| Formula | Space group | Functional | Calculated minimum direct band gap [eV] | observed |
|---|---|---|---|---|
| SnO2 | P3221 | DFT-PBE | 1.880 | SnO2 (rutile, P42/mnm): band gap = 3.7 eV |